{"formula": "Ta3NbW2C6", "sg": "P-62m, #189", "xc": "PET-OMat-S (machine-learned potential)", "formation energy per atom [eV atom⁻¹]": -0.22}
{"formula": "TiSiN2O", "sg": "Cc, #9", "xc": "PBE", "orientationally averaged electronic relative permittivity εr,∞": 4.816, "direction-averaged n(0)": 2.195}
{"formula": "RbAuCl3", "sg": "C2/m, #12", "xc": "PBEsol", "conduction-band effective mass [m_e]": 0.20}
{"formula": "PdNiGe2", "sg": "P21/m, #11", "xc": "PET-OMat-S (machine-learned potential)", "formation energy per atom [eV atom⁻¹]": -0.35}
{"formula": "(110) VFeSb surface", "sg": "F-43m, #216", "case": "8.2-Å-thick slab", "xc": "LDA", "total magnetic moment per atom [μB/atom]": 0.00}
{"formula": "CoPt2NiSi2", "sg": "R3m", "case": "(11-20) surface, 5.8 Å film", "xc": "PBE", "surface formation energy [J/m2]": 1.82}
{"formula": "(100) Lu2Al2GeSi surface", "sg": "Imm2, #44", "case": "5.9-Å-thick slab", "xc": "PBEsol", "remark": "doubtful: the cell's symmetry or starting geometry may have kept it from a lower structure", "WF [eV]": 4.03}
{"formula": "SnPtS4", "sg": "P2/m, #10", "case": "freestanding sheet, N = 3 layers", "xc": "PBE+D3(BJ)", "cleaving energy [J/m2]": 0.44}
{"formula": "Ag", "sg": "Fm-3m", "case": "(111) surface, 9.6 Å film", "xc": "PBE", "mean distance to the closest neighbouring atom [Å]": 2.911, "separation of the film's two opposite outermost atomic planes [Å]": 7.114, "separation of the closest pair of atoms [Å]": 2.904}
{"formula": "(100) Cu2Sb-type manganese aluminum germanide surface", "sg": "P4/nmm, #129", "case": "9.6-Å-thick slab", "xc": "r²SCAN", "near-Fermi-level density of states (DOS, window half-width ≈ 0.2 eV) [states/eV per atom]": 0.386, "spin polarisation near the Fermi level [%]": -29.43, "maximum site-projected spin moment [μB]": 3.239}
{"formula": "CrFeO3", "sg": "R32, #155", "xc": "PBEsol", "maximum site-projected spin moment [μB]": 3.503}
{"formula": "(100) BaTeS2 surface", "sg": "P-421m, #113", "case": "10.8-Å-thick slab", "xc": "HSE06@PBE", "calculated band gap Eg [eV]": 1.84}